Simulation summary

crystal, space group, functional, hole mass (harmonic mean over directions) [m_e]
trigonal HfSiC2, "P3m1, no. 156", SCAN, 0.981